{"formula": "La2ZnGe3", "sg": "Pmm2, #25", "xc": "DFT (r2SCAN)", "450 nm reflectance [%]": 43, "550 nm reflectance [%]": 48, "633 nm reflectance [%]": 52, "650 nm reflectance [%]": 52}
{"formula": "Ti4CrIr3", "sg": "P4/mmm, #123", "xc": "DFT (r2SCAN)", "450 nm reflectance [%]": 52, "550 nm reflectance [%]": 52, "633 nm reflectance [%]": 53, "650 nm reflectance [%]": 53}